DFT results

| Formula | System | Functional | Remark | Result |
|---|---|---|---|---|
| the aqueous cleavage of the B-N bond of B(OH)2-NHBH2 (a cluster model of boron nitride) by HF with H3O⁺ | 3 further explicit waters, etchant at 1 mol/L, its parts already together, associative path | r2SCAN-D4/SMD//B3LYP-D4 | this method missed its lab check; in ωB97M-V/SMD it lies below a neighboring minimum, so is no barrier from that side | Gibbs energy of the second transition state relative to the separated reactants (H transfer, 25 °C) 25.7 kJ/mol |
| amorphous In-Ga-Zn-O (In:Ga:Zn = 4:2:3) | Ga atom (bonded to 4 O; 3.95 Å from the defect) at an O vacancy holding two H (charge 0; as two H on metals; the missing O was bonded to 3 In; nearest metals In at 2.0 Å, In at 2.2 Å, In at 2.3 Å, Ga at 3.0 Å and Zn at 3.1 Å) | r²SCAN | such values missed their lab check; a learned potential made the glass | quadrupole coupling C_Q of ⁷¹Ga 21.9 MHz; field-gradient asymmetry η 0.34 |